DFT (PBEsol) run on trigonal In2 Ta1 Ti3 [P3̄m1], (112̄0) surface, 9.3 Å thick film finished: surface energy = 1.88 J/m²
r2SCAN meta-GGA run on BiSeI [Pnma], (010) surface, 8.5 Å film finished: surface energy = 0.25 J/m²
PET-OMat-S (machine-learned potential) run on NiAuIn2 [P-3m1], (11-20) surface, 8.3 Å film finished: surface energy = 0.73 J/m²
HSE06 hybrid DFT run on monoclinic Ca2 O7 V2 [C2/m], (110) surface, 16.7 Å thick film finished: surface energy = 0.51 J/m²
DFT (PBEsol) run on monoclinic Mg1 Sn2 [C2/m], (110) surface, 9.2 Å thick film finished: surface energy = 0.60 J/m²
HSE06 hybrid DFT run on monoclinic Ba1 Cr1 O4 Sr1 [P2₁/m], (010) surface, 11.5 Å thick film finished: surface energy = 0.47 J/m²
PET-OMAD-S (machine-learned potential) run on AuSn [Pnma], (100) surface, 8.7 Å film finished: surface energy = 0.72 J/m²
r2SCAN+rVV10 run on MnBiO4 [I41/amd], (110) surface, 5.1 Å film finished: surface energy = 0.62 J/m²
r2SCAN meta-GGA run on SrCuSeF [P4/nmm], (100) surface, 4.0 Å film finished: surface energy = 0.60 J/m²
AM05 run on rhombohedral Hg2 Se3 Te2 Zn3 [R3m], (112̄0) surface, 8.5 Å thick film (remark: doubtful: it includes the strain energy of another functional's geometry) finished: surface energy = 0.21 J/m²
DFT (PBEsol) run on tetragonal Be1 Br4 Cu2 [I4̄2m], (100) surface, 5.6 Å thick film finished: surface energy = 0.14 J/m²
r2SCAN+SOC run on hexagonal Cu1 P1 Y1 [P6̄m2], (112̄0) surface, 9.7 Å thick film finished: surface energy = 1.58 J/m²